Nb4ZnAlC2 (P-6m2, No. 187) by r2SCAN => V/N 15 Å^3/atom
SrSnF6 (R-3, No. 148) by LDA => V/N 12 Å^3/atom
Mg2RhAu4 (I4/mmm, No. 139) by PBEsol (remark: without LO-TO splitting) => highest phonon wavenumber at q = 0 (without LO–TO splitting) 266 cm-1
Hg2SnGeP4 (I-4, No. 82) by mBEEF => formation energy from the elements 0.0 eV per atom
Ta2Mn2Ir3Rh (Fmmm, No. 69) by HSE06 (remark: doubtful: it relaxed to a cell whose proportions differ from the given one's by over 8%) => total magnetic moment per atom 1.0 μ_B/atom
FrMgI3 (P63/mmc) by r2SCAN => harmonic average of the effective mass of holes over crystal directions 1.051 m_0
SrHfO3 (Imma, No. 74), lattice parameters set to SrPtO3 values by GW (G0W0@r2SCAN) => calculated bandgap energy 6.0 eV [measured: unstrained SrHfO3 (cubic perovskite, Pm-3m): band gap = 6.1 eV]
TiAlSe (P4/nmm, No. 129) by optPBE-vdW (remark: without LO-TO splitting) => highest phonon wavenumber at q = 0 (without LO–TO splitting) 403 cm-1